r²SCAN+rVV10 predicts that Fm-3m CaO(100) covered by F-43m BAs(100) has a work of separation of 1.59 J/m², a shortest distance across of 1.48 Å and an interface dipole of 3.42 eV.

r²SCAN+rVV10 with HSE06 band edges predicts that Pm-3m YPd$_{3}$(111) on Fm-3m Mg$_{2}$Ge(111) (remark: this method failed a lab check: a barrier's change between two metals on one substrate) has an electron barrier of -0.0255 eV and a hole barrier of 0.447 eV.